We ran DFT-PBE on rutile-type iridium dioxide (+0.5% biaxial strain in the (110) plane) and found that its lowest optical phonon at the zone centre (negative if imaginary) is 172.8 cm⁻¹.
We ran PBE+D3(BJ) on indium monotelluride (InTe) (#194) (+0.75% uniaxial strain along [11-20]) and found that its lowest optical phonon at the zone centre (negative if imaginary) is 16.81 cm⁻¹.
We ran PET-MAD-S 1.6+D3(BJ) (machine-learned potential) on MoAsBr (#160) (at 0.5 GPa) and found that its lowest optical phonon at the zone centre (negative if imaginary) is 144.6 cm⁻¹.
When LaH2F (#191) is calculated with DFT-PBEsol, the lowest optical phonon at the zone centre (negative if imaginary) is 52.65 cm⁻¹ and the mean electronic relative permittivity is 3.972.